Simulation summary

When the (10-11) face of Pd₃S₈ (R-3) is calculated with r2SCAN meta-GGA, the surface formation energy is 0.3 J/m^2. We ran r2SCAN meta-GGA on the (10-14) face of Sc₃Ni₈Ag (R3m) and found that its surface formation energy is 2.1 J/m^2. When the (10-14) surface of NaBiTi2O6 (R3) is calculated with r2SCAN meta-GGA, the surface formation energy is 1.0 J/m^2. We ran r2SCAN+rVV10 on the (10-11) surface of Sc2GeN (P63/mmc) and found that its surface formation energy is 1.7 J/m^2. We ran r2SCAN meta-GGA on the (201) face of CaPdBi (Pnma) and found that its surface formation energy is 0.7 J/m^2. When the (211) face of BaScO₃ (Pm-3m) is calculated with r2SCAN meta-GGA, the surface formation energy is 0.8 J/m^2.